DFT results

Task: estimate the r2SCAN+rVV10//rev-vdW-DF2 result for MoOCl4 on Mo(321) with 7.2 preadsorbed Cl atoms per nm² (supercell area of 1.11 nm²) (remark: the same calculation in rev-vdW-DF2 missed its lab check on clean surfaces; an adsorbed state may be short-lived; it may split as it lands).
Answer: adsorption energy (negative if bound) -3.41 eV and change in adsorption energy from the clean surface (positive if weaker) 4.19 eV